Simulation summary

r2SCAN meta-GGA predicts that the amorphous Sc₀.₇Hf₀.₃O₁.₆₅–single-layer WS₂ interface (remark: a learned potential made the glass; this method failed its lab check) has a dielectric film density of 5.590 g cm⁻³ and a high-frequency dielectric constant of the insulator of 4.189.

r2SCAN meta-GGA gives Sr₂Cu₂Au (space group C2/m, no. 12) a gold electric field gradient (Vzz) of 23.3 ×10²¹ V/m², a quadrupole asymmetry parameter for gold of 0.05, an absolute value of eQV_zz/h at the gold nucleus of 308 MHz and a highest zero-field quadrupole resonance frequency of the Au nuclei of 154 MHz.

r2SCAN meta-GGA gives V2AuC (space group R-3m) a gold electric field gradient (Vzz) of -16.1 ×10²¹ V/m² and a quadrupole asymmetry parameter for gold of 0.00.

r2SCAN meta-GGA gives CaMoN₃ (space group C2/m, no. 12) (600 K) an a-axis κph within one 100 nm crystallite of 2.1 W/m·K, a lattice thermal conductivity along the b axis within a single 100 nm grain of 4.1 W/m·K and an intragranular κ_lat along the c axis (grain size 100 nm) of 2.7 W/m·K.

r2SCAN with HSE06 band edges predicts that a Cl dopant on an O site in In₃AlO₆ (space group R-3, no. 148) (at (0.02, 0.2, 0.4), Wyckoff 18f, defect E_form minimized over allowed chemical potentials) (remark: further charges may be stable) has an E_form (EF at midgap) of 0.61 eV.

r2SCAN with HSE06 band edges gives a Ti interstitial in Mg₄TiN₄ (space group P-1, no. 2) (growth conditions most conducive to defect formation) (remark: further charges may be stable) an E_form at the VBM (q = +4) of -3.05 eV, an E_form at the VBM (q = +3) of -1.86 eV and an E_form at the VBM (q = +2) of 0.02 eV.

r2SCAN meta-GGA gives Ba₂InGa (space group P4/mmm, no. 123) an indium electric field gradient (Vzz) of 0.14 ×10²¹ V/m².

r2SCAN meta-GGA predicts that AuZn₆Ga₁₂ (space group R-3, no. 148) has a gold electric field gradient (Vzz) of 25.5 ×10²¹ V/m², a quadrupole asymmetry parameter for gold of 0.00, an absolute value of eQV_zz/h at the gold nucleus of 337 MHz and a highest zero-field quadrupole resonance frequency of the Au nuclei of 169 MHz.

r2SCAN with spin–orbit coupling gives HfMn₂ (space group P6₃/mmc, no. 194) a Hf orbital moment for magnetization along the c axis of -0.014 μ_B and a Hf orbital moment for magnetization along the a axis of -0.031 μ_B.

r2SCAN meta-GGA gives CaBiF₆ (space group R-3, no. 148) a shortest Bi–F bond length of 2.13 angstrom and a shortest Ca–F bond length of 2.26 angstrom.

r2SCAN meta-GGA predicts that BaCoN3 (space group C2/m) (at 300 K) has a κL,a of 2.6 W/m·K and a κph ∥ b of 1.4 W/m·K.

r2SCAN meta-GGA predicts that Ba2NiO4 (space group I4/mmm) has a mean spins by Hirshfeld partitioning (Ni) of 0.70 μB.

r2SCAN with spin–orbit coupling predicts that LiVCl₃ (space group C2/m, no. 12) has a V orbital moment for magnetization along [0.32 0 1] of -0.024 μ_B.

r2SCAN with spin–orbit coupling predicts that Mn₃Fe (space group Cmmm, no. 65) has a Fe orbital moment for magnetization along the c axis of 0.048 μ_B and a Fe orbital moment for magnetization along the a axis of 0.046 μ_B.

r2SCAN shifted to the HSE06 gap predicts that Sr₃MgIrO₆ (space group R-3c, no. 167) has a real part of the complex refractive index at 589 nm of 1.09.

r2SCAN with spin–orbit coupling gives FeZrSbO₆ (space group P312, no. 149) a Fe orbital moment for magnetization along the c axis of 0.015 μ_B and a Fe orbital magnetic moment (spin quantization axis along [1 −1 0]) of 0.015 μ_B.

HSE06 hybrid DFT gives Ge on Ga's site next to a vacancy of O in beta-Ga2O3 (space group C2/m) (remark: shallow levels aren't counted) a lowest stable charge state q_min of -1 e.

r2SCAN with spin–orbit coupling predicts that Co₂NiPt₃ (space group Cmmm, no. 65) has a Ni orbital moment for magnetization along the a axis of 0.035 μ_B.

r2SCAN with spin–orbit coupling gives ZrFe₆Ga₆ (space group Immm, no. 71) a Zr orbital moment for magnetization along the a axis of -0.015 μ_B and a Zr orbital moment for magnetization along the c axis of -0.019 μ_B.

HSE06 hybrid DFT predicts that a Sn dopant on a P site in indium(III) phosphide has an E_ZPL (electron capture, initial charge 0) of 0.80 eV, a relaxation energy for electron capture in charge state 0 of 0.23 eV, an average phonon energy for electron capture in charge state 0 of 25 meV, an emission maximum assuming radiative electron capture by a center of charge 0 of 0.58 eV and a 300 K emission peak width (FWHM) for capture of a CBM electron by the 0 charge state of 0.27 eV.

r2SCAN meta-GGA gives the 193Ir Mössbauer parameters of CaIr₆Ga₁₂ (space group R-3m, no. 166) a nuclear quadrupole splitting of Ir of 1.76 mm/s, an iridium electric field gradient (Vzz) of 10.0 ×10²¹ V/m² and a quadrupole asymmetry parameter for iridium of 0.95.

r2SCAN meta-GGA gives NaLi₂HgF₈ (space group P2/m, no. 10) a mean atomic volume of 12 Å3/atom.

r2SCAN+rVV10 predicts that RbAgHgBr5 (space group C2/c) has a mercury electric field gradient (Vzz) of 21.0 ×10²¹ V/m², a quadrupole asymmetry parameter for mercury of 0.21, an absolute value of eQV_zz/h at the mercury nucleus of 196 MHz and a highest zero-field quadrupole resonance frequency of the Hg nuclei of 98.9 MHz.

r2SCAN+rVV10 gives tetragonal TaAs(001) on top of tetragonal SnO(001) a minimum atom–atom distance between film and substrate of 3.48 angstrom.